First-principles data

Task: estimate the HSE result for a random solid solution of GaPAs (As content 37.5%) (#186).
Answer: gaps to the conduction edge at other points (near k = (0.45, 0, 0.33)) 2.01 eV and gaps to the conduction edge at other points (M) 2.08 eV